tetragonal CaCu$_2$GeS$_4$ [I$\bar{4}$2m, No. 121] was studied in r2SCAN, where its cell volume per atom equals 20.4 Å^3/atom.

The (11$\bar{2}$0) face of trigonal vanadium tin oxide (V$_2$SnO$_6$) [P$\bar{3}$1m, No. 162] (7.3 Å film) was studied in HSE06 (remark: doubtful: a missing or small moment may come from starting with too little spin, or none), where its net spin moment equals 0.00 Bohr magnetons per atom.

Within TM, Be substituting for Te in TeO3 [R-3c] (1 in 8) is found to have an energy of substitution of 4.49 eV.

Within rVV10, $\mathrm{I_{Cl}}^{0}$ (site 2 of 3) in orthorhombic VCl$_2$I [Amm2, No. 38] (32-atom cell, from the pure elements) is found to have a formation enthalpy of 0.91 eV.

Within HISS, $\mathrm{Ti_{Nb}}$ in tetragonal Sc-Nb-Zn compound Sc$_2$NbZn [P4/mmm, No. 123] (1 in 8) (remark: doubtful: the average over energy may be far from the value at the Fermi level itself, and can even change the other way) is found to have a density of states N(E) averaged over approximately E$_F$ ± 0.4 eV of 0.572 states/eV per atom.

monoclinic ZrGe$_3$O$_8$ [P2, No. 3] was studied in HSE06, where its formation energy from the elements equals -2.08 eV atom⁻¹.

Within r2SCAN+rVV10, the (11$\bar{2}$0) face of trigonal rubidium magnesium chromium fluoride (RbMgCrF$_6$) [P312, No. 149] (7.8 Å film) is found to have a largest local spin magnetic moment μ$_{spin}$ of 2.551 Bohr magnetons.

Within PBEsol, the (11$\bar{2}$0) face of hexagonal scandium nitride (Sc$_2$N) [P6$_3$mc, No. 186] (6.4 Å film) is found to have a density of states N(E) averaged over approximately E$_F$ ± 0.2 eV of 0.976 states/eV per atom.

Within r2SCAN, $\mathrm{Cu_{Pt}}^{0}$ (next to 3 Au, 6 Cu and 3 Pt) in monoclinic Pt-Au-Cu compound Pt$_3$Au$_2$Cu$_4$ [C2/m, No. 12] (36-atom cell, from the pure elements) is found to have a formation enthalpy of -0.08 eV.

The (11$\bar{2}$0) face of trigonal HgZn$_2$S$_2$Se [P3m1, No. 156] (4.0 Å film) was studied in LDA, where its ionisation energy equals 6.17 eV.

Within mBEEF, $\mathrm{Sn_{Al}}$ in Ti$_2$AlC MAX phase [P6$_3$/mmc, No. 194] (5.56% Sn) is found to have a density of states N(E) averaged over approximately E$_F$ ± 0.4 eV of 0.375 states/eV per atom.

Within GAM, monoclinic ordered Hg$_{0.5}$Zn$_{0.5}$S [Cm, No. 8] (remark: doubtful) is found to have a direction-averaged optical dielectric constant of 6.730 and a zero-frequency electronic refractive index (directional average) of 2.594.

A sheet of Nb3WTe8 was studied in PBEsol (remark: doubtful: the cell and its end members may not have kept one structure), where its mixing enthalpy ΔH$_{mix}$ with respect to WTe$_2$ and NbTe$_2$ in the same 2D structure equals 4.325 meV per atom.

Within PBEsol, Cs2VBr6 [Fm-3m] is found to have a density of states N(E) averaged over approximately E$_F$ ± 0.4 eV of 0.451 states/eV per atom, a spin polarization near E$_F$ of 98.55 % and a largest local spin magnetic moment μ$_{spin}$ of 1.052 Bohr magnetons.

Within WC, the (100) face of orthorhombic Zr-Co-Sn compound Zr$_2$Co$_2$Sn [Cmmm, No. 65] (7.7 Å film) is found to have a density of states N(E) averaged over approximately E$_F$ ± 0.2 eV of 0.790 states/eV per atom.

Within PET-MAD-S 1.6 (machine-learned potential), orthorhombic SiN [Pnnm, No. 58] is found to have a formation energy from the elements of -0.97 eV atom⁻¹.

The (110) face of orthorhombic scandium copper tin sulfide (ScCuSnS$_3$) [Cmc2$_1$, No. 36] (10.8 Å film) was studied in HSE06, where its average distance from each atom to its closest neighbor equals 2.375 angstrom, its geometric slab thickness excluding atomic radii equals 11.00 angstrom and its smallest interatomic separation equals 2.200 angstrom.

Within r2SCAN, a neutral As-on-Al antisite in In3AlAs4 [P3m1] (32-atom cell) is found to have a theoretical occupied-unoccupied gap of 0.000 eV.

Within r2SCAN, K2PdSe2 [Cmc21] is found to have an incompressibility of 31 GPa.

$\mathrm{Fe_{Ni}}$ (site 1 of 2) in tetragonal cobalt platinum nickel silicide (CoPt$_3$Ni$_2$Si$_6$) [P4mm, No. 99] (1 in 8) was studied in PBEsol, where its density of states N(E) averaged over approximately E$_F$ ± 0.4 eV equals 0.305 states/eV per atom.

The (010) face of monoclinic ordered Mg$_{0.5}$Hg$_{0.5}$Se [Cm, No. 8] (6.4 Å film) was studied in HSE06, where its electron affinity equals 3.85 eV.

trigonal Mo-Pd-Au compound MoPd$_2$Au$_2$ [P$\bar{3}$m1, No. 164] was studied in r2SCAN, where its cell parameter a equals 2.805 angstrom, its unit-cell parameter c equals 11.81 angstrom, its crystallographic density D$_x$ equals 14.50 g/cc, its average distance from each atom to its closest neighbor equals 2.760 angstrom and its smallest interatomic separation equals 2.731 angstrom.

$\mathrm{Vac_{O}}^{0}$ (site 5 of 8) in monoclinic Ti$_3$SiO$_8$ [Pm, No. 6] (24-atom cell) was studied in SCAN0, where its theoretical maximum gap around the Fermi energy equals 2.903 eV and its theoretical occupied-unoccupied gap equals 2.492 eV.

A (101) film of Sr$_2$Sb$_2$Te (about 12 Å thick (on the ordered crystal's own axes), with Bi for the outermost Sb) was studied in vdW-DF3-opt1, where its ionisation energy equals 2.80 eV.